At the r2SCAN level, the nitrogen-nitrogen pair (NO–NO) in corundum (Al2O3) (charge state +2, C1 symmetry) shows a bond length r(N–N) in the defect center of 1.294 Å and a net spin magnetic moment of 2 μ_B.
At the r2SCAN level, the nitrogen-nitrogen pair (NO–NO) in monoclinic O2Zr (P21/c) (q = +4, 3-coordinate O site, point group C1) shows a bond length r(N–N) in the defect center of 1.114 Å and a net spin magnetic moment of 0 μ_B.
According to r2SCAN+rVV10, an N atom (bonded to N and C, and to Hf of the surface) of intact adsorbed benzotriazole on amorphous HfO2 with 6.7 OH per nm² (coverage 0.84 per nm²) (remark: one small patch, and a learned potential made the glass) has a r(N-N) of 1.30 Å, a r(N-C) of 1.37 Å, a N–Hf(surf) bond length of 2.59 Å and a height h above the top non-H atom of the adsorbate-free slab of -1.5 Å.
At the RPBE at r2SCAN's lattice level, the aluminum-nitrogen pair (Al(Ga)–N(i)) in GaN (charge state -1, C1 symmetry) shows a bond length r(N–N) in the defect center of 1.488 Å and an interatomic distance d_Al–N from the defect Al, averaged over 4 adjacent N atoms of 1.902 Å.
At the r2SCAN+rVV10 level, an N atom (bonded to N, and to 2 Rh of the surface) of intact adsorbed N2O on bare Rh(111) slab (surface concentration Γ = 1.01 nm⁻²) (remark: at best metastable, as a reacted form is lower) shows a r(N-N) of 1.35 Å, a N–Rh(surf) bond length of 2.03 Å and a height h above the top non-H atom of the adsorbate-free slab of 1.6 Å.
According to r2SCAN, the nitrogen self-interstitial (N(i)) in BN (F-43m) (-1 charge state, point group D2d) has a bond length r(N–N) in the defect center of 1.310 Å and a net spin magnetic moment of 0 μ_B.
At the PBEsol at r2SCAN's lattice level, the nitrogen self-interstitial (N(i)) in AlN (Cs-symmetric defect, net charge +1) shows a bond length r(N–N) in the defect center of 1.277 Å.
According to r2SCAN, nitrogen on the silicon site (NSi) in beta-N4Si3 (P63/m) (charge state -3, C1 symmetry) (remark: further local modes may be missing) has a shortest N–N bond length at the defect of 1.481 Å and a net spin magnetic moment of 0 μ_B.
According to r2SCAN+rVV10, an N atom (in N2O; bonded to N and O) of reacted N2O (turned into CH3N2O (with CH3 from the slab, on Si)) on α-cristobalite SiO2(101) with 4.9 Si-CH3 per nm² (coverage 0.61 per nm²) (remark: other products may be lower) has a r(N-N) of 1.20 Å, a r(N-O) of 1.50 Å and a height h above the top non-H atom of the adsorbate-free slab of 0.0 Å.
According to r2SCAN, the nitrogen-nitrogen pair (NO–NO) in β-Ga2O3 (charge 0, at a 3-fold site of O, C2h symmetry) has a bond length r(N–N) in the defect center of 1.546 Å and a net spin magnetic moment of 0 μ_B.
According to r2SCAN+rVV10, an N atom (bonded to N, and to 3 Mo of the surface; one of 2 alike) of intact adsorbed N2 on bare Mo(110) slab (surface concentration Γ = 0.89 nm⁻²) has a r(N-N) of 1.31 Å, a distance from N to the nearest surface Mo atom of 2.06 Å, a distance from N to the farthest surface Mo atom bonded to it of 2.19 Å and a height h above the top non-H atom of the adsorbate-free slab of 1.3 Å.
According to r2SCAN+rVV10, an N atom (in N2; bonded to N, and to Ti of the surface) of reacted N2O (split into N2 (on Ti) and O (on Si and Ti)) on bare C54-TiSi2(001) (coverage 0.64 per nm²) (remark: the thin slab distorts; the surface is metastable, as it has a lower form; other products may be lower) has a r(N-N) of 1.11 Å, a N–Ti(surf) bond length of 2.13 Å and a height h above the top non-H atom of the adsorbate-free slab of 2.1 Å.
At the r2SCAN level, N on C's site next to interstitial N in 4H-SiC (P63mc) (4H polytype, charge 0, Cs symmetry) shows a bond length r(N–N) in the defect center of 1.406 Å and a net spin magnetic moment of 0 μ_B.
At the r2SCAN+rVV10 level, an N atom (bonded to N, and to Ru of the surface) of intact adsorbed N2O on Ru(0001), with a quarter layer of O in hcp hollows (2×2) (coverage 0.99 per nm²) (remark: at best metastable, as a reacted form is lower) shows a r(N-N) of 1.13 Å, a N–Ru(surf) bond length of 2.04 Å and a height h above the top non-H atom of the adsorbate-free slab of 0.9 Å.
At the HSE06 at r2SCAN's lattice level, the nitrogen-nitrogen pair (NO–NO) in GaInO4Zn (P2/m) (Ga and Zn arranged in ordered rows, +1 charge state, Ci (pseudo-C2h) symmetry) (remark: the defect has a further local mode, which wasn't calculated) shows a bond length r(N–N) in the defect center of 1.393 Å.